Calculated properties

Q: What does GGA-PBEsol give for In2TeS (R3m) (remark: without LO-TO splitting)?
A: The top optical phonon is 159 cm-1.

Q: What does r²SCAN give for ScLuAs2O8 (I-4m2) (+3% shear strain between [001] and [100])?
A: The static permittivity is 12.

Q: What does r2SCAN+D4 give for B4Se4ClF3 (Amm2)?
A: The volume is 22 Å³/atom.

Task: estimate the HSE result for CdMg5O6 (Amm2).
Answer: calculated band gap 3.0 eV

Q: What does PET-MAD-S 1.6 (machine-learned potential) give for Pb3CdSSe3 (Cm) (remark: without LO-TO splitting)?
A: The top optical phonon is 194 cm-1.

Q: What does B1WC give for ZnCs4Sb2 (R-3m) (on the lattice of Fr4ZnSb2)?
A: The calculated band gap is 1.6 eV.

Task: estimate the WC result for AlTi3Co4 (Im-3m) (on the lattice of Co4Ti3Fe).
Answer: density of states within about 0.2 eV of the Fermi level 0.795 states/eV per atom, spin polarisation near the Fermi level 35.46 % and largest spin moment on one atom 0.714 μB

Q: What does r²SCAN give for Ga3NPSb (P3m1) (at 2 GPa) (remark: without LO-TO splitting)?
A: The top optical phonon is 588 cm-1.